Calculated properties

At the DFT-r2SCAN level, the lanthanum nickel ruthenium silicide La4Ni3RuSi4 in Pmm2 shows a D_calc of 6.30 g/cm^3, a signed distance to the hull of all other phases (positive above) of 68 meV/atom, a cohesive energy of 5.26 eV atom⁻¹ and a total DOS at the Fermi energy of 0.79 per eV per atom. According to G₀W₀@r2SCAN (with r2SCAN's spin-orbit coupling added), Ge4Se3S in Pmn21 has a calculated E_g^dir (G0W0+SOC) of 1.02 eV and a calculated ΔE_g (direct minus fundamental, SOC-corrected G0W0) of 0.02 eV. At the DFT-r2SCAN level, Fe3Ni4Ga intermetallic in I4/mmm shows a net magnetic moment μ of 1.4 μB per atom. At the r2SCAN+rVV10 level, corundum-type vanadium sesquioxide in R-3c (remark: the magnetic order is undecided) shows a net magnetic moment μ of 0.0 μB per atom. At the DFT-r2SCAN level, delafossite silver nickelate in R-3m (remark: the magnetic order is undecided) shows a net magnetic moment μ of 0.2 μB per atom. At the GW (G₀W₀@r2SCAN) level, CdAl2GeN4 in I-42m (start: r²SCAN) shows a calculated band gap of 3.7 eV. According to DFT-r2SCAN, Tb2MgIr2 intermetallic in C2/c has a D_calc of 11.37 g/cm^3, a signed distance to the hull of all other phases (positive above) of 27 meV/atom and a total DOS at the Fermi energy of 0.35 per eV per atom. According to DFT-r2SCAN, the scandium zirconium nitride Sc3Zr4N8 in P-1 has a bulk modulus B of 207 GPa.